Simulation summary

C10H6Se2 (P-1) by HSEsol => theoretical direct band gap 3.155 eV
Fe8Pt6CoPd (P-1), at 10 GPa by DFT-r2SCAN => magnetic moment per atom 1.85 μB per atom
GaIn5Sb3As3 (Cm) by DFT-HSE06 => theoretical electronic band gap 0.00 eV
AgSr5 (P4/mmm) by DFT-HSE06 => K_0 14 GPa
Pd2PtCd2S8 (C2/m) by SG4 (remark: doubtful) => CBM effective mass 0.61 mₑ
AuAgAl2O4 (P-6m2) by WC => reciprocal of the direction-averaged inverse hole effective mass 0.462 mₑ
Al2Ga3N3As2 (Cm), same cell size and shape as Ga3Al2N3P2 by TASK => theoretical electronic band gap 0.26 eV
Cu9Au2PtNi3 (Cm) by EAM (force field) => K_0 129 GPa
NiAl3 (Pmmm), -1.6% biaxial strain in the (001) plane by SCAN (remark: doubtful: it relaxed to a cell whose proportions differ from the given one's by over 8%) => N(E) within ~0.2 eV of E_F 0.374 states/eV per atom, avg. Fermi velocity v_F 8.281 10⁵ m/s, E(ε) − E(0) 1.953 meV/atom, mean biaxial stress (tension positive) 0.669 GPa
ordered Sn0.6Si0.1Ge0.3 (Imm2), at 2 gigapascals by DFT-r2SCAN => lattice parameter along the a axis 4.302 Å, cell length b 4.333 Å, cell length c 30.79 Å, density 5.545 g/cc, average nearest-neighbor distance 2.604 Å, shortest bond length from Si to its first coordination sphere 2.492 Å
Pt5Eu (P6/mmm) by v2-sregTM => spin polarization P close to the Fermi level 62.30 %, maximum local spin moment 6.337 μ_B
NbKO3 (Amm2) by DFT-PBEsol => lattice parameter along the a axis 3.961 Å, cell length b 5.680 Å, cell length c 5.698 Å, density 4.663 g/cc, average nearest-neighbor distance 2.075 Å [measured: a = 4.007 Å (perovskite, on the paper's own axes), density = 4.62 g/cm³ (distorted perovskite)]